Q: What does harmonic transition-state theory on rev-vdW-DF2 give for the reaction PF2O* → PF2* + O* on Ru(0001) (remark: this method missed its lab check on barriers)?
A: The base-10 logarithm of the forward reaction rate constant in s⁻¹ at 200 °C is 1.3, the base-10 logarithm of the forward reaction rate constant in s⁻¹ at 300 °C is 3.4, the base-10 logarithm of the forward reaction rate constant in s⁻¹ at 400 °C is 4.8 and the log10 of the reverse rate constant in s⁻¹ at 300 °C, per site at unit coverages is 0.5.

Task: estimate the ωB97M-V//ωB97X-D3(BJ) result for Cl atom loss from gas-phase RuHCl2⁻ to give RuHCl⁻ (remark: not checked against measurements).
Answer: E_diss at 0 K 4.15 eV

Q: What does HSE06 on r²SCAN geometries give for an O vacancy (charge +1; the missing O was bonded to 2 Ga and 1 Zn; nearest metals Ga at 1.1 Å, Zn at 2.1 Å, Ga at 2.8 Å, Ga at 3.0 Å and Ga at 3.2 Å) in amorphous InGaZnO4 (remark: not checked against measurements; a learned potential made the glass; this form is never the stable one in HSE06)?
A: The standard deviation σ of the entire In, Ga and H hyperfine pattern in ESR is 186.1 mT, the RMS field spread σB of the whole In, Ga and H EPR hyperfine pattern about its center of gravity (largest single-nucleus contribution excluded) is 3.1 mT and the normalized participation ratio of the spin density (~170-atom cell) is 0.020.

Q: What does PBEsol ΔSCF on r²SCAN+rVV10 geometries give for a Br atom (bonded to Si of the surface) of reacted Br2 (split into Br (on Ge) and Br (on Si)) on (100)-oriented Si0.5Ge0.5 in the 2×1 dimer reconstruction with one chemisorbed H at every dimer atom (at a coverage of 0.82/nm²) (remark: its lab check passed, but had no case like this; one random arrangement of the alloy; other products may be lower)?
A: The Br 3d5/2 XPS binding energy referred to the vacuum level of the surface before adsorption and calibrated to a single measured peak is 74.02 eV.

Task: estimate the r²SCAN+rVV10 result for a 4-atom Cu cluster on bare GaAs(110) (lowest heaped or upright form) (remark: an atom lies within the surface).
Answer: d_min(Cu-Cu) in the cluster 2.42 Å, distance to the nearest surface Ga atom 2.37 Å, Q_Bader of the cluster 0.49 e, μ_spin(cluster), Hirshfeld 0.0 μ_B and E_adh, frozen free-cluster reference (positive = bound) 8.60 eV

Q: What does LAK ΔSCF on r²SCAN geometries give for an O atom (neighbours In at 2.06 Å (which has 5 O), In at 2.08 Å (4 O), In at 2.11 Å (5 O); 2.64 Å from the defect) at interstitial H (charge -1; as H on metal; nearest metals In at 1.9 Å, In at 2.2 Å, In at 2.6 Å, In at 3.2 Å and In at 3.3 Å) in amorphous In-Ga-Zn-O (In:Ga:Zn = 10:1:1) (remark: not checked against measurements; a learned potential made the glass; usually not the lowest form at this charge; without the cell's charged background, about 0.2 eV higher per unit of positive charge)?
A: The ΔEB(O 1s) with respect to the pristine-film O average is -0.38 eV.

Task: estimate the r²SCAN + T-matrix result for Fe in an interstitial position (Fe(i)) in carbon (space group Fd-3m, cubic) (net charge: +1, unpaired electrons: 1) (remark: not checked against measurements; leaves out scattering by the defect's spin or reorientation).
Answer: phonon-scattering resonance frequency f_res 7.4 THz

Q: What does r²SCAN give for a Zn atom (bonded to 3 O; to 4 O without the defect; 1.96 Å from the defect) at an O vacancy (charge 0; the missing O was bonded to 4 Zn; nearest metals Zn at 1.5 Å, Zn at 1.7 Å, Zn at 2.0 Å, Zn at 2.1 Å and Zn at 2.8 Å) in Ga-Zn-O in the amorphous phase (Ga:Zn at. ratio 1:5) (remark: not checked against measurements; a learned potential made the glass; with the core hole its sign may differ)?
A: The Zn 1s binding energy shift in the initial-state approximation, relative to the Zn mean in the pristine film is 0.64 eV and the ΔEB(Zn 1s, initial state) with respect to the same site in the defect-free cell is 0.89 eV.

Task: estimate the rev-vdW-DF2//r²SCAN+rVV10 result for WCl6 bound to hydroxylated monoclinic HfO2(-111), areal OH densities: terminal 2.3/nm², bridging 2.3/nm² (coverage 0.76 per nm², reacted: split into WCl5 (on Hf and O) and Cl (on Hf), 1 W-Cl bond opened) (remark: not checked against measurements; other products may be lower).
Answer: energy of reactive adsorption from the gas phase, negative for exothermic adsorption -2.72 eV

Task: estimate the a collision-limit estimate on CCSD(T)//PBE0-D3(BJ) result for the gas-phase reaction BaF2 → BaF + F (remark: not checked against measurements).
Answer: log10 of the upper-bound first-order rate constant (s⁻¹) in the high-pressure limit at 200 °C -47.5, log10 of the upper-bound first-order rate constant (s⁻¹) in the high-pressure limit at 300 °C -36.5 and log10 of the upper-bound first-order rate constant (s⁻¹) in the high-pressure limit at 400 °C -28.7

Q: What does ωB97M-V//ωB97X-D3(BJ) give for ion-pair dissociation of gaseous NiS into Ni⁺ and S⁻ by electron impact (remark: not checked against measurements)?
A: The reaction threshold energy from thermochemistry at 0 K is 8.71 eV.

Q: What does HSE give for an Au–C defect pair (Au(Si)–C(Si)) in silicon-I (charge 0, spin 1/2, about Cs symmetry, nucleus: Si with 3 Si at 2.35 Å and 1 Au at 2.52 Å, with the most spin)?
A: The ∫(ρ↑ − ρ↓) dV over the atom's Voronoi cell is 0.280 electrons, the atomic s spin population ρs (PAW sphere) is 0.022 electrons and the p-orbital spin population in the atom's PAW sphere is 0.105 electrons.